Calculated properties

ZnCS3 (R-3c) was studied in mBJ (remark: doubtful), where its hole mass (harmonic mean over directions) equals 0.931 m_e.
sphalerite-type CdSe was studied in DFT (PBEsol), where its shear modulus (Hill average) equals 15.34 GPa, its Young's modulus (Hill average) equals 41.92 GPa, its energy relative to the wurtzite structure equals -1.20 meV/atom, its Poisson's ratio (Hill average) equals 0.366 and its longitudinal speed of sound in a polycrystal equals 3.592 km/s. In experiments on CdSe (F-43m), the Young's modulus is 53 GPa (film, on GaSb (211)B substrate, nanoindentation). In experiments on CdSe (P63mc), the shear modulus is 15 GPa (polycrystal, 298 K), the Poisson's ratio is 0.37 and the longitudinal speed of sound is 3.86 km/s (300 K).